{"compound": "Al2CoY", "system": "(001) thin film, about 14 Å thick, with Si for the outermost Al", "method": "HSE", "work function [eV]": 4.3}
{"compound": "AgS2", "space_group": "Pa-3", "system": "(001) surface, 15.3 Å film", "method": "BEEF-vdW", "work function [eV]": 5.5}
{"compound": "Ga2Mg5Ca", "space_group": "Immm, orthorhombic", "system": "(010) face, 12.6 Å film", "method": "r2SCAN+SOC", "work function [eV]": 3.2}
{"compound": "AgBaSb", "system": "(100) thin film, about 7 Å thick (on the ordered crystal's own axes)", "method": "MS-B86bl", "work function [eV]": 3.1}
{"compound": "La3Si2C2", "space_group": "I4/mmm, tetragonal", "system": "(100) face, 5.7 Å film", "method": "HSE", "work function [eV]": 3.2}
{"compound": "ZnCu2Au", "system": "(100) thin film, about 8 Å thick, with Hg for the outermost Au", "method": "GGA-PBEsol", "work function [eV]": 4.6}
{"compound": "ordered ZrZnGa0.5Al0.5", "space_group": "P-6m2, hexagonal", "system": "(11-20) face, 8.5 Å film", "method": "HSE", "work function [eV]": 4.5}
{"compound": "AuCa6Sb2", "space_group": "P-62m, hexagonal", "system": "(10-10) face, 7.1 Å film", "method": "r²SCAN", "work function [eV]": 2.9}